Compound	Symmetry	System	Functional	Remark	Result
monoclinic ZrTeS₄	No. 12	-	hybrid DFT (HSE06)	-	calculated monolayer energy gap 1.79 eV
Li4Ca(BO3)2	Pnnm	F on O's site, site 4g at 0.25 0.86 0, in the growth that favours it most	r2SCAN with HSE06 band edges	further charges may be stable	E_f(q = +1, EF = E_VBM) -2.44 eV; E_f(q = 0, EF = E_VBM) 2.41 eV; E_f(q = -1, EF = E_VBM) 7.18 eV
Sr3Cu2Sc2O5S2	I4/mmm	(001) surface, ending in half a plane of Cu over S, from the bulk band edges	DFT (r2SCAN)	-	CBM depth below vacuum 2.8 eV
CaAsO3	P-1	(001) surface, ending in AsO2 over As, from the bulk band edges	hybrid DFT (HSE06)	-	CBM depth below vacuum 2.2 eV
monoclinic Zr₆C₂O₃N(131) surface	No. 12	Zr₆C₂O₃N termination above Zr₆C₂O₃N	DFT (r2SCAN)	-	outward relaxation of surface O atoms relative to the slab center 0.01 Å; outward relaxation of surface C atoms relative to the slab center 0.13 Å; outward relaxation of surface N atoms relative to the slab center 0.07 Å
monoclinic SnHPO₄	No. 14	S_O, site 4e at 0.49 0.08 0.77	r2SCAN+rVV10 with HSE06 band edges	-	(+1/0) donor level above the valence band 1.40 eV; (+1/0) donor level below the conduction band 3.05 eV
cubic Mg₃CdTe₄	No. 215	V_Te	DD-RSH-CAM	-	(+2/0) transition level above the valence band 1.82 eV; (+2/0) transition level below the conduction band 1.52 eV; (0/-1) acceptor level above the valence band 2.92 eV; (0/-1) acceptor level below the conduction band 0.41 eV; (-1/-2) double acceptor level above the valence band 3.16 eV; (-1/-2) double acceptor level below the conduction band 0.18 eV
SrGa2O4	P21/c	neutral Sr vacancy, site 4e at 0.2 0.15 0.2, Sr-rich	DFT (r2SCAN)	-	ΔEf 10.1 eV
monoclinic ZrO₂	-	(Cl_O–Oᵢ) defect complex	hybrid DFT (HSE06)	Cl_O–O_i(+5) has rearranged away from the named sites; the host may rearrange around Cl_O–O_i(+5); Cl_O–O_i(+5) may not be converged; shallow levels aren't counted	most positive stable net charge 5 e
hexagonal SiC	No. 186	diffusion of interstitial Mo, 4H, q=0	hybrid DFT (HSE06)	The lowest form's or the saddle's largest moves, in the smaller cell and then in HSE06, add up to over 0.8 Å, so HSE06's value is less sure; If the spin changes on the way, to 2 unpaired electrons, the barrier in r2SCAN could be as low as 3.34 eV	ΔEm for migration in the (0 0 1) plane 3.71 eV
Cu2O	Pn-3m	interstitial H	r2SCAN with HSE06 band edges	-	number of unpaired electrons (q = +1) 0.00; number of unpaired electrons (q = 0) 1; number of unpaired electrons (q = -1) 0.00
cubic Sc2O3	Ia-3	N on O's site next to N on O's site	hybrid DFT (HSE06)	-	(+3/+2) triple donor level above the valence band 1.77 eV; (+3/+2) triple donor level below the conduction band 3.92 eV; (+2/+1) double donor level above the valence band 2.76 eV; (+2/+1) double donor level below the conduction band 2.93 eV; (+1/-2) transition level above the valence band 3.17 eV; (+1/-2) transition level below the conduction band 2.53 eV